Simulation summary

single C dopant replacing a host atom 5.2 Å under the Mo(111) surface, relaxed C position: off-site
functional: rev-vdW-DF2
vertical position of C above the clean surface's outermost atoms: -5.94 Å
off-site relaxation distance of carbon: 1.21 Å
nearest-neighbor C–Mo distance: 2.12 Å
Bader charge on C: -1.20 e
max. host atom displacement: 0.21 Å